C2HCl5 (Pnma, no. 62), +0.8% uniaxial strain along [001]; rVV10; calculated band gap 4.2 eV
WMo2Te6 (C2/m), -1.2% biaxial strain in the (001) plane; r2SCAN+rVV10; calculated band gap 0.0 eV